{"formula": "hydroxylated wurtzite ZnO(0001) with a bridging OH density of 5.6 × 10¹⁴ cm⁻²", "case": "surface Zn atom (bonded to 3 O, and to O of the adsorbate; 1.2 Å below the adsorbate-free surface's top heavy atom) beside the adsorbed product of the step O-Sn(NMe2)3* + H2O → O-Sn(NMe2)2(OH)* + HNMe2 (earlier: Sn(NMe2)4 binds at O-H and loses NMe2 as HNMe2), adsorbed at an areal density of 0.92/nm²", "xc": "r²SCAN ΔSCF on r²SCAN+rVV10 geometries", "remark": "its lab check passed, but had no case like this; the slab has an unscreened polarization field; the product may have lower forms", "final-state contribution to the Zn 2p3/2 core-level shift relative to the substrate peak [eV]": 0.25}